r2SCAN-D4/SMD//B3LYP-D4 with 12 explicit outer waters predicts that the aqueous equilibrium [VO(H2O)5]²⁺ + C4H4O6²⁻ ⇌ [VO(C4H4O6)(H2O)3] + 2 H2O (ligand, in any protonation state: L-tartrate) (remark: the same calculation in ωB97M-V/SMD missed its lab check; the method's mean absolute error on like measurements is 2.9 log units; a structure keeps a stray imaginary mode) has a log10 of the association constant at 25 °C of 10.2.
harmonic transition-state theory on rev-vdW-DF2 predicts that Mo((CH$_3$)$_3$CN)2(N(CH$_3$)$_2$)2* → Mo((CH$_3$)$_3$CN)2(CH$_3$NCH$_2$)(N(CH$_3$)$_2$)* + H* on Mo(321) at an Al precoverage of 5.4 nm⁻² (1.67 nm² surface supercell) (remark: this method missed its lab check on clean surfaces' barriers; may be too fast, as any rise to the separated fragments isn't counted) has a log10 of the forward rate coefficient in s⁻¹ at 200 °C of 9.7, a log10 of the forward rate coefficient in s⁻¹ at 300 °C of 10.4, a log10 of the forward rate coefficient in s⁻¹ at 400 °C of 10.9 and a log10 of the reaction probability per gas-surface collision at 300 °C of 0.0.